Simulation summary

r2SCAN meta-GGA run on LiLaMo2O8 [I-4] finished: mean electron effective mass = 4.10 electron masses
r2SCAN meta-GGA run on CsKU2O7 [P4/mmm] finished: mean Bader basin volume (Cs) = 38.2 Å³, mean Bader basin volume (K) = 17.3 Å³, mean Bader basin volume (U) = 14.5 Å³, mean Bader basin volume (O) = 16.3 Å³